With r2SCAN, we obtain for Bi2Re3O12 in P-3m1 a shear modulus of 38 GPa and a Young's modulus of 98 GPa.
Calculations on Ba5Ta6O18 in P4/mmm with r2SCAN yield a shear modulus of 110 GPa and a Young's modulus of 279 GPa.
With PBEsol, we obtain for Sc2SiSb in Cmcm a shear modulus of 45 GPa and a Young's modulus of 115 GPa.
With r2SCAN, we obtain for Sc3V6C8 in P31m a shear modulus of 166 GPa and a Young's modulus of 398 GPa.
Calculations on RbHf7Nb2N10 in P-6m2 with r2SCAN yield a shear modulus of 144 GPa and a Young's modulus of 357 GPa.
With r2SCAN, we obtain for LiSrAs in P-6m2 a shear modulus of 32 GPa and a Young's modulus of 76 GPa.
With r2SCAN, we obtain for Ta2RhAu in P4/nmm a shear modulus of 49 GPa and a Young's modulus of 137 GPa.
Calculations on Cs2Zn2HfSeS4 in C2/c with r2SCAN yield a shear modulus of 15 GPa and a Young's modulus of 39 GPa.
With r2SCAN, we obtain for Ti3W4C7 in P3m1 a shear modulus of 239 GPa and a Young's modulus of 579 GPa.
With r2SCAN, we obtain for Nd2Ir in Pnnm a shear modulus of 14 GPa and a Young's modulus of 40 GPa.
Calculations on CsSr3Pd8Ge2As6 in P4/mmm with PBEsol yield a shear modulus of 27 GPa and a Young's modulus of 71 GPa.
With r2SCAN, we obtain for AlPS in Pnma a shear modulus of 27 GPa and a Young's modulus of 63 GPa.
Calculations on KTa6Si6N15 in P-62m with r2SCAN yield a shear modulus of 64 GPa and a Young's modulus of 164 GPa.
With r2SCAN, we obtain for Fe14CoGa in Cmmm a shear modulus of 79 GPa and a Young's modulus of 206 GPa.
With r2SCAN+rVV10, we obtain for CaGeAs in P21/c a shear modulus of 33 GPa and a Young's modulus of 81 GPa.
Calculations on AgSbTeO6 in P312 with r2SCAN yield a shear modulus of 28 GPa and a Young's modulus of 77 GPa.
With r2SCAN, we obtain for YbMn2AsN in Cmcm a shear modulus of 55 GPa and a Young's modulus of 135 GPa.
Calculations on HfV9O25 in P-1 with r2SCAN+U yield a shear modulus of 35 GPa and a Young's modulus of 79 GPa.
With r2SCAN, we obtain for NaTbS2 in R-3m a shear modulus of 33 GPa and a Young's modulus of 82 GPa.
With r2SCAN+U, we obtain for Cr3MoO6 in R3 a shear modulus of 103 GPa and a Young's modulus of 268 GPa.
With r2SCAN+D4, we obtain for LiH2AsO4 in C2/m a shear modulus of 33 GPa and a Young's modulus of 87 GPa.
When Bi2O3 (β (tetragonal)) is measured, the Young's modulus is 90 GPa (490 nm film on fused quartz, (021) oriented, nanoindentation). With r2SCAN, we obtain for ε-Bi2O3 a shear modulus of 25 GPa and a Young's modulus of 59 GPa.
Calculations on Ti7N6 in R-3 with r2SCAN yield a shear modulus of 168 GPa and a Young's modulus of 412 GPa.
With r2SCAN+rVV10, we obtain for BaW2O7 in P-3 a shear modulus of 48 GPa and a Young's modulus of 120 GPa.
With r2SCAN+rVV10, we obtain for MoGa6Al7Sb6As7O in P1 a shear modulus of 31 GPa and a Young's modulus of 78 GPa.
Calculations on Mg4P2IBr in I-42m with r2SCAN+rVV10 yield a shear modulus of 14 GPa and a Young's modulus of 38 GPa.
With r2SCAN, we obtain for Hf4Zr2N5 in C2/m a shear modulus of 132 GPa and a Young's modulus of 335 GPa.
With r2SCAN, we obtain for Rh2(TeO3)3 in Pnma a shear modulus of 45 GPa and a Young's modulus of 115 GPa.
With r2SCAN, we obtain for TaWMoRe in F-43m a shear modulus of 138 GPa and a Young's modulus of 357 GPa.
Calculations on Pd6PtAu2Cd9 in Cmmm with r2SCAN yield a shear modulus of 31 GPa and a Young's modulus of 85 GPa.
Calculations on TiTaFeCoAs2 in Pmn21 with r2SCAN yield a shear modulus of 104 GPa and a Young's modulus of 265 GPa.
Calculations on Co2NbAl in Cmcm with r2SCAN yield a shear modulus of 99 GPa and a Young's modulus of 254 GPa.